Calculations on substitutional Bi on the Sn site in stannite Cu2HgSnSe4 (on 1 of 5 sublattice sites) with PBEsol (remark: doubtful) yield a ΔE_sub of 0.8 eV.

With rVV10, we obtain for a sheet of triclinic SrInBF6 in P1 (1L) a formation enthalpy of -3.0 eV per atom.

With PBEsol, we obtain for tetragonal Sc5AuAl4 intermetallic in P4/mmm a frequency of the lowest Γ-point optical mode (negative values denote imaginary frequencies) of 59.71 cm^-1.

With LDA, we obtain for monoclinic In3GaTe2Se2 in Pm (remark: doubtful: the gap is so narrow that the bands may be inverted) an electron effective mass of 0.07 m₀.

Calculations on substitutional Na on the Ba site (6-fold site) in gurimite (Ba3V2O8) (on 1 of 6 sublattice sites) with r2SCAN yield a ΔE_sub of 6.3 eV.

With r2SCAN, we obtain for substitutional Fe on the Ru site (next to 7 Al and 1 Mo) in orthorhombic MoRu6Al5 intermetallic in Immm (on 1 of 12 sublattice sites) a DOS near EF (about ±0.4 eV) of 0.533 states/eV per atom.

Calculations on a neutral H interstitial in RbAgSiF6 in P312 (27-atom cell) with TASK yield a total magnetization of the cell of 1 μ_B and a max. atomic spin moment ms of 0.283 μ_B.

With GW (G₀W₀@r2SCAN), we obtain for Mg2MnIBr5 in Cm a theoretical energy band gap of 5.3 eV.

Calculations on the (010) surface of monoclinic scandium bismuth sulfide (ScBi3S6) in P2_1/m (film thickness 7.7 Å) with HSE06 yield a theoretical energy band gap of 1.9 eV.

With r2SCAN, we obtain for the (10-10) surface of hexagonal scandium vanadium boride (ScV2B6) in P6/mmm (film thickness 9.1 Å) a work function φ of 5.4 eV.

Calculations on Lu substituting for Y (next to 3 As, 2 Bi and 1 Se) in Y4BiAs2Se in P2/m (1 in 16) with rev-vdW-DF2 (remark: doubtful: it includes the strain energy of another functional's geometry) yield a ΔE_sub of 0.4 eV.

With r2SCAN, we obtain for In2ZrF6 in C2/m a formation enthalpy of -3.0 eV per atom.

Calculations on a (110) film of Ru3Ir2NiAl2 intermetallic (thickness ≈ 8 Å, indices referred to the ordered cell) with HSE06 yield a DOS near EF (about ±0.2 eV) of 0.730 states/eV per atom.

With r2SCAN+D3(BJ), we obtain for a sheet of monoclinic WMoS3Se in Cm (2-layer) (remark: doubtful) a VBM depth below vacuum of 5.8 eV.

Calculations on orthorhombic MgTeMoO6 in P2_12_12 with optB88-vdW yield a theoretical energy band gap of 3.1 eV.

With MS-PBEl, we obtain for substitutional Ga on the Si site (site 4 of 5) in trigonal MoSi5C6 in P3m1 (on 1 of 20 sublattice sites) a DOS near EF (about ±0.4 eV) of 0.197 states/eV per atom.